{"compound": "V8O15", "space_group": "P-1, triclinic", "system": "(001)-oriented surface, top layer O, then V2O, O and O", "method": "r2SCAN", "isotropic surface stress f (tensile positive) [N/m]": 1.5}
{"compound": "Bi2O6Se", "space_group": "Ccce, orthorhombic", "system": "(110)-oriented surface, top layer O, then Bi", "method": "r2SCAN", "isotropic surface stress f (tensile positive) [N/m]": -0.1}
{"compound": "Ti3FeS6", "space_group": "P-31c, trigonal", "system": "(10-10)-oriented surface, top layer a half-occupied layer of Fe2S4, then Ti3S4", "method": "r2SCAN", "isotropic surface stress f (tensile positive) [N/m]": -0.3}
{"compound": "TeSe2", "space_group": "C2/m, monoclinic", "system": "(111)-oriented surface, top layer a half-occupied layer of TeSe2, then TeSe2", "method": "r²SCAN+rVV10", "isotropic surface stress f (tensile positive) [N/m]": -0.2}